Computed values

amorphous Ga-Zn oxide (Ga:Zn = 1:2), defect-free, quenched sample 7
functional: LAK ΔSCF on r²SCAN geometries
remark: such values missed their lab check; a learned potential made the glass
change in the mean binding-energy difference O 1s less Ga 2p (relative to crystalline β-Ga2O3): -0.21 eV
change in the mean binding-energy difference O 1s less Zn 2p (relative to crystalline ZnO): -0.32 eV